Simulation summary

Crystal; Space group; System; Functional; Remark; Result
RbYbBr3; Pm-3m; -; DD-PBE0; 4f levels left out; calculated smallest direct gap 6.872 eV
Ir3Mn4PtSn4; P-43m, cubic; collinear uudd ordering; hybrid DFT (HSE06); -; largest spin moment on one atom 4.179 μB
CaCu2O3; Pmmn, orthorhombic; ε_[100] = +3%, uniaxial; DFT (LDA); -; density of states within about 0.4 eV of the Fermi level 0.295 states/eV per atom
Al4AsN2Sb; P-4m2, tetragonal; -; WC; -; density of states within about 0.2 eV of the Fermi level 0.229 states/eV per atom
PbHg4Te5; I-4m2; -; M05-2X; doubtful; calculated band gap 2.43 eV
Br2Cl4Cs2Te; I4/mmm, tetragonal; -; vdW-DF-cx; -; formation energy -1.57 eV per atom
CrF6Hf; I4/mmm, tetragonal; antiferromagnetic order between adjacent (101) planes; DFT (r2SCAN); -; magnetic moment 0.00 μB per atom
CoPtSn; C2/m, monoclinic; fixed PtCoGa cell; DFT (LDA); -; "density of states within about 0.2 eV of the Fermi level 0.814 states/eV per atom; spin polarisation near the Fermi level -23.41 %; largest spin moment on one atom 0.319 μB"
BiCaPSr2; P4/mmm, tetragonal; -; DFT (r2SCAN); -; formation energy -1.11 eV per atom
Ni2Pd3Pt4; Immm, orthorhombic; -; DFT (r2SCAN); -; volume 14.3 Å³ per atom
Ti4C2AsSe; P-6m2; -; MACE-MPA-0 (machine-learned potential); -; bulk modulus 169 GPa
AsBa2GaPd6; R-3m, rhombohedral; ε_[0001] = -1%, uniaxial; DFT (r2SCAN); -; "lattice constant a 6.690 Å; lattice constant c 16.91 Å; density 8.040 g/cm³; mean distance to the nearest neighbour 2.619 Å; shortest distance from Ga to its first shell of neighbours 2.499 Å; longest distance from Ga to its first shell of neighbours 2.499 Å"